Within HSE06 on r²SCAN geometries, an In atom (bonded to 5 O; to 6 O without the defect; 2.23 Å from the defect) at an O vacancy (charge +2; the missing O was bonded to 3 In and 1 Ga; nearest metals In at 2.2 Å, Ga at 2.2 Å, In at 2.3 Å, In at 2.5 Å and In at 3.3 Å) in amorphous In-Ga oxide (In:Ga = 3:1) (remark: such values missed their lab check, which had only other elements; a learned potential made the glass; the structure isn't a minimum in HSE06) is found to have a ¹¹⁵In nuclear quadrupole coupling constant (C_Q) of 338 MHz.